Calculated properties

When CaScSiO4F (P212121) is calculated with DFT-r2SCAN, the ΔEf is -3.5 eV atom⁻¹.
We ran PBEsol+DMFT at 600 K with a fixed double counting, paramagnetic on LiCa2NiN2 (No. 136) (double counting: fixed, bands: pbesol, kelvin: 600) and found that its charge gap of the paramagnetic DMFT solution is 1.1 eV, its largest long-lived local moment along one axis in paramagnetic DMFT is 0.89 Bohr magnetons and its maximum DMFT instantaneous local moment √⟨m_z²⟩ is 1.11 Bohr magnetons.